Compound  Symmetry  Case  Theory  Electron affinity [eV]
Y3ScO6(110) surface  #206  outermost layer YO2, subsurface Sc2O2, from the bulk band edges  DFT-HSE06  1.03
Zn2SeS(01-18) surface  #160  outermost layer Zn2SeS, subsurface Zn2SeS, from the bulk band edges  DFT-HSE06  3.70
MgHg3Se4(110) surface  #121  outermost layer Hg2Se2, subsurface MgHgSe2, from the bulk band edges  r²SCAN+rVV10  5.59
β-dinickel diphosphate(010) surface  -  outermost layer Ni, subsurface 2 O, from the bulk band edges  DFT-HSE06  2.62
AlCl3  C2/m  (010) surface, ending in half a plane of Cl over Al, from the bulk band edges  r²SCAN+rVV10  3.37
Cu2ZnSiTe3S(11-1) surface  #8  outermost layer Te, subsurface Si, from the bulk band edges  DFT-HSE06  4.36
Ca6ZrSe8(110) surface  #225  outermost layer half a layer of Se, subsurface half a layer of Ca, half a layer of Se and Ca2ZrSe4, from the bulk band edges  r²SCAN+rVV10  3.17
beta-Al2TiO5  Cmcm  (100) surface, ending in Al2TiO5 over Al2TiO5, from the bulk band edges  DFT-r2SCAN  3.28
BaLa2Cr2TiO9  Cmmm  (111) surface, ending in O (out of BaTiO) over half a plane of O, LaCr (out of LaCrO) and 2 O, from the bulk band edges  DFT-HSE06  2.61
KNa2P3O9(001) surface  #2  outermost layer O, subsurface 2 O, from the bulk band edges  DFT-HSE06  0.70
HfTiO4  P2/c  (010) surface, ending in 2 O over Ti, from the bulk band edges  DFT-r2SCAN  4.26
LaMnSbO(110) surface  #129  outermost layer half a layer of MnO, subsurface LaSb, from the bulk band edges  DFT-HSE06  2.83